Computed values

compound; symmetry; case; theory; remark; result
BeAg2TiS4; I-42m; -3% axial strain in the [100] direction; PET-OMat-S (machine-learned potential); without LO-TO splitting; highest phonon wavenumber at q = 0 (without LO–TO splitting) 474 cm⁻¹
Sn3Ge4C; P3m1; -; r²SCAN; -; mean density of states in a window of roughly ±0.2 eV centred on EF 0.116 states/eV per atom